## amorphous In2O3, In atom (bonded to 6 O; 2.57 Å from the defect) at an O vacancy (charge +2; the missing O was bonded to 4 In; nearest metals In at 2.1 Å, In at 2.3 Å, In at 2.6 Å, In at 2.7 Å and In at 3.3 Å)
r2SCAN results
remark: such values missed their lab check, which had only other elements; a learned potential made the glass
C_Q (e²qQ/h) of ¹¹⁵In: 282 MHz
η (EFG): 0.59

## gaseous SiCl2(thf), name: dichloro(tetrahydrofuran)silicon
G0W0@ωB97X-D3(BJ)//ωB97X-D3(BJ) results
ionisation energy of occupied level 1, counted from the highest, degenerate levels grouped: 8.5 eV
ionisation energy of occupied level 2, counted from the highest, degenerate levels grouped: 10.7 eV
ionisation energy of occupied level 3, counted from the highest, degenerate levels grouped: 11.1 eV
ionisation energy of occupied level 4, counted from the highest, degenerate levels grouped: 11.4 eV
ionisation energy of occupied level 5, counted from the highest, degenerate levels grouped: 11.9 eV
ionisation energy of occupied level 6, counted from the highest, degenerate levels grouped: 11.9 eV